Calculated properties

crystal, space group, case, experiment, theory, remark, result
rhombohedral V2O3, -, (0001) plane strained biaxially by +1.5%, unstrained V2O3 (R-3c): ordered moment = 1.2 μB (for V), DFT (LDA), -, largest atomic spin magnetic moment 0.928 μ_B
AlN, No. 194, -, "AlN (adamantine, P63mc): band gap = 6.2 eV (300 K)", HSE06@PBE, -, theoretical bandgap 2.9 eV
AlB3N2P2, No. 187, -, -, rVV10, doubtful: it includes the strain energy of another functional's geometry, formation energy per atom -0.1 eV per atom
LiIrAl2, No. 225, lattice fixed to that of LiIrGa2, -, DFT (PBEsol), -, density of electronic states g(E) within roughly 0.2 eV on either side of the Fermi level 0.392 states/eV per atom; average Fermi velocity 7.762 10⁵ m/s; arithmetic mean of the Voigt and Reuss shear moduli 65.33 GPa; Young's modulus (Voigt–Reuss–Hill average) 169.1 GPa; elastic stiffness coefficient c11 177.6 GPa; elastic stiffness coefficient c12 116.3 GPa
Ru2CuNi, P2/m, at 5 GPa, -, DFT (PBE), -, theoretical bandgap 0.0 eV
GeSiN2O, No. 9, -, -, SevenNet-l3i5 (machine-learned potential), -, V/N 13 Å³ per atom
BaCaSn2O6, No. 123, -, -, DFT (PBEsol), -, electron effective mass 0.19 m_0
ordered Pt3Sb0.5P0.5, No. 107, -, -, DFT (r2SCAN), -, density of electronic states g(E) within roughly 0.2 eV on either side of the Fermi level 0.343 states/eV per atom